Computed values

At the r2SCAN level, layered hexagonal phase of AlN containing magnesium at 8.33% and silicon at 8.33% of the cation sites, constrained to stay flat (epitaxial constraint: wurtzite-phase (0001), biaxial strain -1%, single quasirandom configuration, Al40Mg4Si4N48) (remark: not checked against measurements) shows a lattice constant a of 3.082 Å and a lattice constant c of 4.495 Å.

At the r2SCAN+rVV10 level, the band of the O-H stretch of hydrogen-bonded OH bonded to Ge (the lower in wavenumber of 2 such; one mode per cell) at the reacting site after the step Ge-O-H* + Hf(NMe2)4 → Ge-O-Hf(NMe2)3* + HNMe2 (earlier: GeCl4 binds at O-H and loses Cl as HCl, then H2O replaces the grafted group's Cl with OH, releasing HCl (three times)) on α-cristobalite SiO2(101) with 4.9 single silanols per nm² (1.6 nm² cell) (remark: such values missed their lab check in r2SCAN+rVV10; the product may have lower forms) shows a harmonic wavenumber of 3171 cm-1 and a harmonic wavenumber with D in place of H of 2313 cm-1.

According to r2SCAN, polar orthorhombic (Pca21) ZrO2 with Mg on 3.12% of the cation sites, compensating vacancies on 1.56% of the O sites and uncompensated vacancies on 1.56% of the O sites (stress-free, one quasi-random Zr31MgO62 cell, single domain, axis 1 the long one and 3 along the polarization as counted from fluorite) (remark: not checked against measurements) has an elastic constant C44 of 78 GPa, an elastic constant C55 of 73 GPa and an elastic constant C66 of 107 GPa.

According to rev-vdW-DF2, surface-bound Al(CH3CH(CH2)CH3)Cl2 on Ni2Al3 (10-11), Al-terminated has a shortest bond from adsorbate Al to surface Al of 2.54 Å, a shortest bond from adsorbate Cl to surface Al of 2.38 Å, a Al-C bond length within the adsorbate of 1.98 Å, a longest C-C bond length within the adsorbate of 1.54 Å and a longest Al-Cl bond length within the adsorbate of 2.38 Å.

According to harmonic transition-state theory on rev-vdW-DF2, surface CoH(PF3)4 splitting into CoH(PF3)3 and PF3, all adsorbed, on Co/Si-terminated CoSi(100) precovered with 2.6 N(CH3)2 per nm² (surface cell area 1.56 nm²) (remark: this method missed its lab check on clean surfaces' barriers; only an estimate, as no saddle converged; may be too fast, as any rise to the separated fragments isn't counted) has a log10 of the reaction probability per collision from the gas (300 °C, if the layer doesn't block it) of -10.5.

At the r2SCAN level, an O atom (bonded to 2 In and 2 Zn; 3.09 Å from the defect) at an O vacancy holding one H (charge -1; as H on metal; the missing O was bonded to 5 Zn; nearest metals Zn at 1.8 Å, Zn at 1.9 Å, Zn at 2.1 Å, Zn at 2.2 Å and Zn at 2.3 Å) in amorphous indium-zinc oxide (1:2 In:Zn) (remark: such values missed their lab check; a learned potential made the glass; it may ionize in a larger cell; metals trap two of the electrons, and in HSE06 such forms are almost never as stable as charge +1) shows a quadrupole coupling C_Q of ¹⁷O of -1.93 MHz and a field-gradient asymmetry η of 0.54.

At the transition-state theory with Eckart tunneling on ωB97M-V//ωB97X-D3(BJ) level, the homogeneous gas-phase protolytic reaction between WO(OH)3F and H2O producing WO(OH)4 and HF (remark: this method missed its lab check on rates) shows a log10 of the reaction probability per collision (100 °C, high-pressure limit) of -7.2, a log10 of the reaction probability per collision (200 °C, high-pressure limit) of -6.5, a log10 of the reaction probability per collision (300 °C, high-pressure limit) of -6.2 and a log10 of the reaction probability per collision (400 °C, high-pressure limit) of -6.0.

At the HSE06 level, N_O near the a-Al2O3/a-In3GaZn2O8 interface (depth in a-In3GaZn2O8 = 6.9 Å, relative to interface 1) (remark: one site in one model; shallow levels aren't counted; includes a wider rearrangement of the stack; a more oxidized form may be more stable) shows a stable charge with the Fermi level at the VBM of amorphous In3GaZn2O8 of 5 e and a stable charge with the Fermi level at the CBM of amorphous In3GaZn2O8 of -1 e.

According to DD-PBE0 on HSE06 geometries, a complex of a gallium-on-magnesium substitution and a lithium-on-magnesium substitution in periclase (MgO) (charge +1, spin 1/2, about Cs symmetry, nucleus: O with 6 Mg at 2.08 to 2.15 Å, 2.92 Å from the atom with the most spin, mean of 2 alike) (remark: HSE06, which gave the structure, may spread the hole too far) has an isotropic ¹⁷O hyperfine coupling a of -3.26 MHz, an axial ¹⁷O hyperfine coupling b (A∥ = a + 2b) of -6.15 MHz, a quadrupole coupling eQVzz/h of ¹⁷O of -0.88 MHz and a net spin on the atom (in its Voronoi cell) of 0.033 electrons.

At the HSE06 level, a complex of a sulfur-on-oxygen substitution and an interstitial hydrogen atom in m-HfO2 (most favourable atomic arrangement for each defect charge) (remark: not checked against measurements) shows a transition level above valence band (+1/-1) of 4.06 eV, a pressure coefficient of the transition level's height above the valence band (+1/-1) of 3 meV/GPa and a pressure coefficient of the transition level's depth below the conduction band (+1/-1) of -3 meV/GPa.

At the HSE06 level, the polar Pca2₁ phase of ZrO2 with 12.5 cat.% Sc and 6.25 cat.% W (stress-free, one Zr26Sc4W2O64 SQS, monodomain, 1 = long axis, 3 = polarization direction with fluorite as the nonpolar reference) (remark: not checked against measurements) shows an elastic constant C11 of 272 GPa, an elastic constant C22 of 364 GPa, an elastic constant C33 of 370 GPa, an elastic constant C23 of 113 GPa, an elastic constant C13 of 66 GPa and an elastic constant C12 of 96 GPa.

According to harmonic transition-state theory on r2SCAN+rVV10//rev-vdW-DF2, the surface reaction Co(CO)3(NO)(a) → Co(CO)3(a) + NO(a) on Si-terminated CoSi2(111) with N preadsorbed at 5.4 atoms nm⁻² (surface cell area 1.12 nm²) (remark: the same calculation in rev-vdW-DF2 missed its lab check on clean surfaces' barriers; the layer has a lower arrangement that the search missed; the barrier may be too high, as the path starts above the reactants' lowest state; the saddle has no imaginary mode on a rigid slab; the surface itself rearranges; the layer rearranges into a higher form than its reference, and a lower one may exist; may include a further rebuilding of the surface; the layer is metastable) has a log10 of the reaction probability per collision from the gas (300 °C, if the layer doesn't block it) of 0.0.

According to LAK on r2SCAN geometries, a Zn atom (bonded to 4 O; 3.65 Å from the defect) at an O vacancy holding one H (charge +1; as H on metal; the missing O was bonded to 3 In; nearest metals In at 1.7 Å, In at 2.0 Å, In at 3.3 Å, Zn at 3.5 Å and In at 3.6 Å) in amorphous indium-zinc oxide (2:1 In:Zn) (remark: such values missed their lab check; a learned potential made the glass; includes a lasting rearrangement of the glass) has a quadrupole coupling C_Q of ⁶⁷Zn of 21.7 MHz.

According to HSE06, a platinum-on-titanium substitution in rutile (TiO2) (total magnetic moment 2 μB for q = +2 and 1 μB for q = +1) (remark: the spin is unsure; depends on the cell's size; from an extrapolated curve; such barriers missed their lab check, and real ones can be far lower) has a classical capture barrier from the configuration-coordinate curves (electron capture at charge +2) of 1.18 eV.

At the one-shot HSE06 on r2SCAN+rVV10 orbitals and geometries level, a freestanding (001)-oriented monoclinic ZrO2 (P21/c) thin film with a thickness of 6 cation layers (2×1, no adsorbates, 2 N_O + 1 V_O / 54 Å², dopants in cation layer 2 counted from the surface) (remark: not checked against measurements; includes a move of the O vacancy to the surface) shows a solution energy (taking up NH3 and giving off H2O) of 2.696 eV per N.

According to r2SCAN with a full core hole, an O atom (neighbours In at 2.04 Å (which has 4 O), In at 2.12 Å (5 O), In at 2.15 Å (5 O); 2.58 Å from the defect) at an O vacancy (charge +2; the missing O was bonded to 3 In; nearest metals In at 2.4 Å, In at 2.5 Å, In at 3.0 Å, Zn at 3.1 Å and In at 3.2 Å) in amorphous 3:1:1 indium-gallium-zinc oxide (1 eV line broadening, absolute energy scale set by the measured peak of ZnO) (remark: such values missed their lab check; a learned potential made the glass) has an onset of the O K-edge absorption (where the cross-section reaches 0.25 Mb) of 531.26 eV, a centroid of the O K-edge absorption (over 528 to 548 eV) of 538.31 eV, a peak energy of the O K-edge absorption (1st of 2 peaks) of 532.5 eV and a peak energy of the O K-edge absorption (2nd of 2 peaks) of 536.9 eV.

At the DD-PBE0 on HSE06 geometries level, a complex of a zinc-on-aluminum substitution and a missing nitrogen atom in wurtzite AlN (No. 186) (charge -1, spin 1/2, about Cs symmetry, nucleus: Al with 3 N at 1.88 to 1.91 Å, with the most spin) (remark: the sign means little, as η is near 1) shows a quadrupole coupling eQVzz/h of ²⁷Al of 5.59 MHz.

According to LAK on r2SCAN geometries, an In atom (bonded to 6 O; 3.23 Å from the defect) at interstitial H (charge -1; as a hydroxyl; nearest metals Ga at 2.4 Å, Ga at 2.5 Å, Ga at 2.7 Å, Ga at 2.8 Å and In at 3.2 Å) in amorphous indium-gallium oxide (1:2 In:Ga) (remark: such values missed their lab check, which had only other elements; a learned potential made the glass; it may ionize in a larger cell; metals trap two of the electrons, and in HSE06 such forms are almost never as stable as charge +1) has a quadrupole coupling C_Q of ¹¹⁵In of 144 MHz.

According to rev-vdW-DF2, Ru(C2H5)Cp(CO)2 adsorbed on Ru(10-15) precovered with 8.9 CO per nm² (surface cell area 1.69 nm²) has a net Bader charge on the adsorbate of -0.43 e, a work function change on adsorption of -1.02 eV and a highest harmonic wavenumber of the adsorbate of 3195 cm-1.

According to r2SCAN on HSE06 geometries, a complex of a gallium-on-aluminum substitution and a zinc-on-aluminum substitution in alpha-Al2O3 (charge +1, spin 1, about C1 symmetry, nucleus: O with 3 Al at 1.89 to 2.03 Å and 1 Zn at 2.23 Å, with the most spin) (remark: HSE06, which gave the structure, may spread the hole too far; in a test radical the isotropic part was over 25% off the all-electron value) has an isotropic ¹⁷O hyperfine coupling a of -30.0 MHz and an axial ¹⁷O hyperfine coupling b (A∥ = a + 2b) of -38.0 MHz.

At the LAK on r2SCAN geometries level, an O atom (bonded to 2 In, 1 Ga and 1 Zn; 3.52 Å from the defect) at interstitial H (charge -1; as H on metal; nearest metals Ga at 1.6 Å, Ga at 1.9 Å, Zn at 3.1 Å, In at 3.1 Å and Ga at 3.4 Å) in amorphous 2:1:2 indium-gallium-zinc oxide (remark: such values missed their lab check; a learned potential made the glass; usually not the lowest form at this charge; includes a lasting rearrangement of the glass) shows a quadrupole coupling C_Q of ¹⁷O of 2.35 MHz.

At the HISS level, a hafnium-on-lanthanum substitution in A-La2O3 (spin-polarized, total moment 1 μB at charge state 0 and 0 μB at charge state -1, not the lowest-energy structure but a metastable one at charge state 0) (remark: one charge is never the lowest (negative U); such barriers missed their lab check, and real ones can be far lower) shows a classical capture barrier from the configuration-coordinate curves (electron capture at charge 0) of 0.04 eV and a Marcus capture barrier (electron capture at charge 0) of 0.05 eV.

According to rev-vdW-DF2, the transition state for F penetration into the Ir(111) surface (the most weakly bound atom of an adsorbed layer of 10.3 F atoms/nm² (6 per cell), with the others left on the surface, between its most stable site on the surface and that 2.15 to 4.3 Å deep) (remark: the saddle leads to a state with a displaced host atom) has a largest displacement of a host atom (in the cell, from all its F atoms together) of 0.92 Å and a strain energy of the host lattice (in the cell, from all its F atoms together) of 4.00 eV.

According to LC-ωPBE-D3(BJ)/SMD//B3LYP-D4, the aqueous cleavage of the Si-Cl bond of SiH(SiH3)2-Cl (a cluster model of silicon after a halogen's etch) by HF (3 further explicit waters, etchant at 1 mol/L, associative path) (remark: this method missed its lab check; in ωB97M-V/SMD it lies below a neighboring minimum, so is no barrier from that side) has a Gibbs energy of the second transition state relative to the separated reactants (H transfer, 25 °C) of 4.5 kJ/mol.